Calculated properties

formula  system  method  remark  result
amorphous Si₄₄N₆₂H₂₆ (a model of SiN:H at 20 at.% H concentration)  one Ar atom  transition-state theory on PBE0-D3(BJ) on r²SCAN+rVV10 geometries  not checked against measurements; the glass is a bond-switching model; uncertain by an order of magnitude or more; a real film may be far more permeable  log10 of the permeability coefficient in mol/(m·s·Pa) at infinite dilution and 25 °C, median over 5 simulation cells -66.5; log10 of the permeability coefficient in mol/(m·s·Pa) at infinite dilution and 200 °C, median over 5 simulation cells -47.2; log10 of the permeability coefficient in mol/(m·s·Pa) at infinite dilution and 400 °C, median over 5 simulation cells -37.5
Ni(CH3C(O)CHC(CH2)O)(acac) adsorbed on Ni(111)  acac: acetylacetonate  rev-vdW-DF2  -  Bader charge on the adsorbate (net) -1.02 e; adsorption-induced work function change at a coverage of one adsorbate per 1.32 nm² -1.16 eV; harmonic ν_max of the adsorbate 3060 1/cm
amorphous In-Ga-Zn oxide (In:Ga:Zn = 2:3:1)  O atom (neighbours Ga at 1.90 Å (which has 3 O), Ga at 1.96 Å (5 O), In at 2.13 Å (5 O); 2.66 Å from the defect) at an O vacancy holding two H (charge +1; as H2; the missing O was bonded to 1 In, 2 Ga and 1 Zn; nearest metals Ga at 2.1 Å, Ga at 2.3 Å, In at 2.4 Å, Zn at 2.8 Å and Ga at 3.4 Å)  r2SCAN  not checked against measurements; a learned potential made the glass; this form is never the stable one in HSE06  ¹⁷O isotropic hyperfine coupling constant -52.9 MHz; ¹⁷O hyperfine tensor eigenvalue closest to zero -43.1 MHz; principal ¹⁷O hyperfine coupling constant of intermediate magnitude -43.4 MHz; ¹⁷O hyperfine coupling Azz (largest-magnitude principal value) -72.3 MHz
ligand-exchange pathway from AlCl₃ + Zn(C₂H₅)₂ to Al(C₂H₅)Cl₂ + Zn(C₂H₅)Cl in the gas phase  -  CCSD(T)//ωB97X-D3(BJ)  not checked against measurements  molar reaction enthalpy ΔrH at T = 298 K -18.1 kJ/mol
reaction FeH₂(CO)₂(g) → FeH₂(CO)(g) + CO(g)  -  CCSD(T)//ωB97X-D3(BJ)  not checked against measurements; a large triples correction; a ground state's spin is unsure  dissociation energy at 0 K 1.42 eV
gaseous ZrCl2(NH2)2  name: diamidodichlorozirconium  ωB97M-V//ωB97X-D3(BJ)  -  contribution of nitrogen 2p atomic orbitals to the molecular orbital that loses an electron on vertical ionization 80 %; contribution of chlorine 3p atomic orbitals to the molecular orbital that loses an electron on vertical ionization 13 %; contribution of zirconium 4d atomic orbitals to the molecular orbital that loses an electron on vertical ionization 7 %; r_rms of the orbital vacated on vertical ionisation 1.6 angstrom
aqueous conversion of [Ce(H2PO4)(OH)(H2O)6]²⁺ (dodecahedral, singlet, ligand bound by 1 phosphoryl O, protonated at phosphoryl O ×2) to [Ce(H2PO4)(OH)(H2O)5]²⁺ (square antiprismatic, singlet, ligand bound by 2 phosphoryl O, protonated at phosphoryl O ×2)  balanced by liquid water; ligand, in any protonation state: phosphate  LC-ωPBE-D3(BJ)/SMD//B3LYP-D4 with no outer waters  not checked against measurements  standard Gibbs free energy change at 25 °C -1.5 kJ/mol
SrTiO₃–SrHfO₃ perovskite superlattice with (111) orientation  1 and 1 cation planes in turn, stress-free, space group P21/c  PBEsol  not checked against measurements  softest optical mode frequency at Γ (40 atoms per cell, LO-TO splitting not included) 66 1/cm; highest Γ-point optical phonon frequency (40-atom cell, without LO-TO splitting) 816 1/cm
gas-phase reaction ZnCpMe → ZnCp + Me  -  PBE0-D3(BJ)  the same calculation in ωB97M-V missed its lab check  bond dissociation energy at 298 K (as an enthalpy) 292.8 kJ/mol; molar reaction entropy Δ_rS_m at 298 K and 1 bar 153 J/(mol K)
the aqueous equilibrium [Hf(OH)4(H2O)2] + NCS⁻ + H⁺ ⇌ [Hf(NCS)(OH)3(H2O)2] + H2O  ligand, in any protonation state: thiocyanate  LC-ωPBE-D3(BJ)/SMD//B3LYP-D4 with no outer waters and a literature proton hydration energy  not checked against measurements, and ωB97M-V/SMD's mean absolute error on binding constants is 8.1 log units  common logarithm of the reaction equilibrium constant at 25 °C 11.3
amorphous TiO₂ network  one Ne atom, at one cell's bottleneck, in a ring of 7 Ti and 7 O atoms, centred 1.62 Å from the nearest atom of the undisturbed glass, closest contact Ne to O 2.18 Å  r²SCAN on r²SCAN+rVV10 geometries  not checked against measurements; a learned potential made the glass; bonds of the glass change; the barrier is only a lower bound for its path  energy barrier for permeation from the gas phase to the highest saddle point on the most favourable path through the glass 2.14 eV; diffusion energy barrier ΔE_diff (top of the easiest pathway through the glass, with the lowest-energy site as zero) 1.80 eV
free-standing (100) film of 2 cation layers cut from body-centred tetragonal (P42/mnm) GaN  indexed on a 5.5 × 5.5 × 3.2 Å cell, bare  r²SCAN+rVV10  not checked against measurements  mean interplanar spacing of cation planes 1 and 2 over both film surfaces, indexed from each surface inwards 2.473 angstrom
bare Si(100)-p(2×2) buckled-dimer surface  etch step (*Si)2(*SiF)SiF → the surface without it + SiF2(g) (SiF2 leaving, with its neighbour's F; once the site has reacted with 1 F2), 1.18 nm² cell  rev-vdW-DF2//r²SCAN+rVV10  r2SCAN+rVV10 missed its lab check on barriers; for the first to leave a perfect terrace; it's only for a move to another site; other bonds change too; the saddle may be that of another motion  overall barrier height with desorption, max(Ej − Ei) for state j after state i 4.08 eV
C-decorated hcp Ru (10 6̄ 4̄ 1)/(8 6̄ 2̄ 9̄) 70° asymmetric GB  lowest arrangement found, 3.97 solute atoms per nm²  LAK + Landauer transport  the same calculation in r2SCAN missed its lab check on pure metals' clean boundaries; the solute changed the boundary's structure  additional specific resistance due to the solute 0.018 fΩ m²; RA 0.783 fΩ m²; mean electron reflectance with the (10 6̄ 4̄ 1) grain as the incident side 52.5 %; mean electron reflectance with the (8 6̄ 2̄ 9̄) grain as the incident side 58.2 %; areal Landauer conductance 0.7059 ×10¹⁵ S/m²
a-HfO₂ (6.7 OH/nm²)  reaction O-[C3H9Si]* + Hf(OtBu)4 → O-Hf(OtBu)3* + [C3H9Si]OtBu (Hf(OtBu)4 = tetrakis(tert-butoxo)hafnium) at a full inhibitor layer of (dimethylamino)trimethylsilane (bound by SiMe3(NMe2) + H* → SiC3H9* + C2H7N; 2.5 per nm²), 1.19 nm² cell  r²SCAN+rVV10  not checked against measurements; one patch of a glass that a learned potential made  ΔETS (vs. separated reactants) 1.08 eV; ΔE_rxn (separated reactants → adsorbed products) -0.49 eV; net reaction energy with reactants and products at infinite separation -0.38 eV
polar orthorhombic Pca2₁ ZrO₂ with Al on an Zr site paired with a vacant O site at the 180° domain wall on (100)  with the tetragonal pattern reversed and the polar layers in register, charge +1, defect at (0, 0, 0) and (-0.25, -0.25, 0.25) of the non-polar parent's cell, 3-fold O site, one defect per 51 Å² of wall  r²SCAN on r²SCAN+rVV10 geometries  not checked against measurements; the wall slides freely from some places; uncorrected for its images' field, which can attract the wall  defect–domain-wall binding energy (positive = attractive) 0.612 eV
clean TiN(100) slab  C atom (bonded to H and 2 C; one of 5 alike) of intact adsorbed PhSH, coverage 0.86 per nm²  PBEsol ΔSCF on r²SCAN+rVV10 geometries  not checked against measurements  core-level C 1s binding-energy shift (relative to C bonded to H and 2 C in gaseous PhSH, 1.39 and 1.39 Å from its heavy neighbours, after adding the adsorbate-free surface's work function) -2.49 eV
gaseous SiCl2BrI  name: bromodichloroiodosilane  binary-encounter-Bethe (BEB) theory on Hartree-Fock orbitals with an ωB97M-V threshold  not checked against measurements  total electron impact ionisation cross-section at 12 eV 0.776 Å²; total electron impact ionisation cross-section at 15 eV 3.06 Å²; total electron impact ionisation cross-section at 20 eV 7.49 Å²; total electron impact ionisation cross-section at 30 eV 13.0 Å²; total electron impact ionisation cross-section at 50 eV 16.8 Å²; total electron impact ionisation cross-section at 70 eV 17.2 Å²
titanium at the coincidence-lattice interface between the (110) face of Mo and the (001) face of TiN  one solute atom per 0.84 nm², matched at 12:10 surface cells, rotated by 26.2°, TiN strained by -1.9% and -4.1%  PBEsol  not checked against measurements; an idealized interface, with no sites tried inside the TiN  impurity segregation energy from substitutional solution in bulk molybdenum, energetically most favourable site (negative if bound) -0.10 eV
gas-phase reaction SiCl(CH3)3 + Si(NH2)4 → Si(CH3)3(NHSi(NH2)3) + HCl  second reactant: a molecular model of an amino group; surface modeled: silicon nitride  r²SCAN-D4//ωB97X-D3(BJ)  not checked against measurements  molar reaction enthalpy ΔrH at T = 298 K 44.7 kJ/mol
α-cristobalite SiO2(101) with 4.9 single silanols per nm²  etch step (*O)3Si(OH) + H2O(g) + H2O(g) → (*O)2Si(OH)2 + *OH + H2O(g) (H2O breaking the Si-O back bond, with a second H2O as the proton's relay), 1.63 nm² cell  HSE06-D3(BJ)//r²SCAN+rVV10  r2SCAN+rVV10 missed its lab check on barriers; a better way to the gas may need less; a higher saddle may lie on the way  overall barrier height with desorption, max(Ej − Ei) for state j after state i 1.84 eV
wz-Ga₀.₇₅Sc₀.₂₅N with a cation-site B concentration of 12.5%  stress-free, one quasi-random Ga30Sc12B6N48 cell, uniform polarization reversal through the layered hexagonal structure  LDA  not checked against measurements  polarization switching barrier 229.6 meV per formula unit; relative energy of the reversed state (initial state = 0, dopants not redistributed) -12.1 meV per formula unit
[Cu(C₃H₂O₄)₂(H₂O)]3− in water  T-shaped, singlet, ligand bound by 2 carboxyl O; ligand, in any protonation state: malonate  B3LYP-D4/C-PCM with no outer waters  -  O-H bond distance (most positive H) 0.983 angstrom; ZPVE 345.9 kJ/mol; coordination number of copper 3
otherwise H-saturated Ge(001)(2×1)  reaction GeH3* + H* → GeH2* + H2(g) (elimination from an adsorbed fragment; the group's H leaves with the other site's H) at neighbouring atoms of two dimers in one row (Ge-GeH3 and Ge-H), 2.56 nm² cell  RPBE//r²SCAN+rVV10  not checked against measurements; no saddle was found  activation energy Ea 1.88 eV